Simulation summary

Calculations on YPd2Zn4 (P4_2/mnm) with r2SCAN yield a computed bandgap energy of 0.00 eV.

With r²SCAN+rVV10, we obtain for NaLiAg2Cl4 (Pmn2_1) a computed bandgap energy of 1.87 eV.

With HSE06, we obtain for CsSc5S8 (C2/m) a computed bandgap energy of 2.54 eV.

Calculations on K4ZnCl6 (R-3c) with r²SCAN+rVV10 yield a computed bandgap energy of 4.88 eV.

Calculations on SrZnSi (P63/mmc) with HSE06 yield a computed bandgap energy of 0.00 eV.

Calculations on ScTe (P6_3/mmc) with HSE06 yield a computed bandgap energy of 0.00 eV.

Calculations on InCr2F6 (C2) with HSE06 yield a computed bandgap energy of 3.17 eV.

Calculations on SrBe2As2 (P-3m1) with r2SCAN yield a computed bandgap energy of 0.89 eV.

Calculations on CuRhSe2 (R-3m) with r2SCAN yield a computed bandgap energy of 0.40 eV.

Calculations on Ir6InB5 (C2/m) with r2SCAN yield a computed bandgap energy of 0.00 eV.

Calculations on K3Sr2RhO6 (C2/m) with HSE06 yield a computed bandgap energy of 1.69 eV.

Calculations on NbMnNi (Imma) with r2SCAN yield a computed bandgap energy of 0.00 eV.

Calculations on Ti2IBrCl2 (Pmn2_1) with HSE06 yield a computed bandgap energy of 2.58 eV.

Calculations on FrRbTe5 (Cm) with HSE06 yield a computed bandgap energy of 0.99 eV.

Calculations on Li4FeHfO6 (C2) with r²SCAN+U yield a computed bandgap energy of 0.47 eV.

Calculations on Tl5Nb2S4Br9 (Immm) with HSE06 yield a computed bandgap energy of 2.60 eV.

Calculations on SrLaI4 (C2/c) with HSE06 yield a computed bandgap energy of 0.00 eV.

With HSE06, we obtain for Cs2NbI4Br2 (I4/mmm) a computed bandgap energy of 1.44 eV.

With r2SCAN, we obtain for LaBiO2S (P3m1) a computed bandgap energy of 2.93 eV.

Calculations on Gd6NiSi2S14 (P3) with r2SCAN yield a computed bandgap energy of 1.78 eV.

Calculations on BaCa2S3 (P-3m1) with HSE06 yield a computed bandgap energy of 3.00 eV.

With HSE06, we obtain for AgPbBrCl2 (P2_1/m) a computed bandgap energy of 3.31 eV.

Calculations on Cs2Ce2PaS6 (C2/m) with HSE06 yield a computed bandgap energy of 1.95 eV.

With r2SCAN, we obtain for D019 Co3Pt (P63/mmc) a computed bandgap energy of 0.00 eV.

Calculations on Cs3Tm2YS6 (C2/m) with r²SCAN+rVV10 (remark: 4f levels left out) yield a computed bandgap energy of 2.43 eV.

Calculations on BeSiAsP (I2_12_12_1) with HSE06 yield a computed bandgap energy of 1.52 eV.

With HSE06, we obtain for Fe2OsBr8 (C2/m) a computed bandgap energy of 1.24 eV.

Measurements on PdSe (P42/m) find a band gap of 0.2 eV (thermal gap). Calculations on PdSe (P4_2/m) with HSE06 yield a computed bandgap energy of 0.28 eV.

Calculations on Ra2PtCmO6 (Fm-3m) with HSE06 yield a computed bandgap energy of 0.00 eV.

With r²SCAN+rVV10, we obtain for Fr2TcCl6 (Fm-3m) a computed bandgap energy of 2.11 eV.

Calculations on UPtGe (Imm2) with r2SCAN yield a computed bandgap energy of 0.00 eV.

With HSE06, we obtain for LiErGe (P-62m) (remark: 4f levels left out) a computed bandgap energy of 0.00 eV.